| compound | space group | system | functional | remark | result |
|---|---|---|---|---|---|
| Hg7STe6 | I-4m2, no. 119 | - | PBEsol+D3 | doubtful: it includes the strain energy of another functional's geometry | formation energy from the elements -0.06 eV/atom |
| Zr4GeCdC2 | P-6m2, no. 187 | - | LDA | doubtful: it includes the strain energy of another functional's geometry | formation energy from the elements -0.75 eV/atom |
| Fe2PdNi5 | Pbam, no. 55 | biaxial ε∥ = -1%, (001) plane | EAM (force field) | - | total energy per atom referenced to zero strain 1.007 meV per atom; average in-plane stress (σxx + σyy)/2 (tensile > 0) -1.434 GPa |
| InGa2B2Bi5 | R3m, no. 160 | biaxial ε∥ = +1.2%, (0001) plane | r²SCAN | - | density of states within about 0.2 eV of the Fermi energy 0.170 states/eV per atom; average in-plane stress (σxx + σyy)/2 (tensile > 0) 1.041 GPa |